Computed values

| formula | symmetry | functional | remark | excess enthalpy over a mechanical mixture of P4/mmm Ti<sub>3</sub>MoRu<sub>2</sub> and P4/mmm Si<sub>3</sub>MoRu<sub>2</sub> [meV atom⁻¹] |
|---|---|---|---|---|
| Ti<sub>5</sub>SiMo<sub>2</sub>Ru<sub>4</sub> | I4/mmm, No. 139 | rVV10 | doubtful: it includes the strain energy of another functional's geometry | -31.51 |